DFT results

compound & system & theory & remark & result \\
\hline
the Si vacancy on Si-terminated MnP-type RhSi(001) & ideal cut, lowest-energy termination & RPBE + transition-state theory with r2SCAN vibrations & the same calculation in r2SCAN missed its lab check on pure metals' adatoms; this ideal face wouldn't be stable in equilibrium & decimal logarithm of the defect diffusivity in cm²/s for surface migration along [010] at 300 °C -10.4 \\
wurtzite AlN with Mg on 8.33% of the cation sites and Ti on 8.33% of the cation sites & (0001) film at +3% biaxial strain, one quasi-random Al40Mg4Ti4N48 cell & PBEsol & not checked against measurements & longitudinal acoustic velocity along c (open circuit) 9.05 km s⁻¹ \\
gas-phase ion-pair formation e⁻ + MoO2EtCl → Mo(O)EtCl⁺ + O⁻ + e⁻ & - & B2GP-PLYP-D3(BJ)//ωB97X-D3(BJ) & not checked against measurements & thermochemical threshold at 0 K 12.74 eV \\
splitting of a free PO(OH) molecule into neutral P(OH) and O fragments & - & ωB97M-V//ωB97X-D3(BJ) & not checked against measurements & D_0 7.21 eV \\
breakup of free Ni(CO)3(PF3)⁺ into the CO⁺ fragment ion and its neutral partner Ni(CO)2(PF3) & - & ωB97M-V//ωB97X-D3(BJ) & not checked against measurements; the double hybrid and the other functionals disagree & energy change on dissociation at 0 K 7.41 eV \\
aqueous cleavage of the Si-O bond of Si-OH at a corner of the cage Si4O6, whose other corners bear H (a cluster model of SiO2) by F⁻ & explicit solvation by 3 further H2O, 1 mol dm⁻³ etchant, by an associative mechanism & LC-ωPBE-D3(BJ)/SMD//B3LYP-D4 & this method missed its lab check & relative free energy ΔG of the adduct INT3 at 25 °C with the separated reactants as reference 19.8 kJ mol⁻¹; ΔG(isolated reactants → Si–O cleavage TS4) at 25 °C 28.0 kJ mol⁻¹ \\
Si & Sn-H pair (Sn_Si–H_i), spin magnetic moments of 0 and 1 μB in charge states +1 and 0, respectively, metastable in charge state +1 & HISS & one charge is never the lowest (negative U); such values missed their lab check & Eem for electron capture at q = +1 (vertical, if radiative) 1.01 eV; E_opt (vertical), electron photoionization to the conduction band from charge 0 1.35 eV; vertical emission energy for radiative hole capture at charge state 0 0.07 eV; vertical optical transition energy for hole ionization at q = +1 0.41 eV \\
reaction Zn(hfac)* → Zn* + hfac* on Ir(111) & hfac: hexafluoroacetylacetonate & RPBE//rev-vdW-DF2 & - & Ea from the adsorbed reactant 0.74 eV \\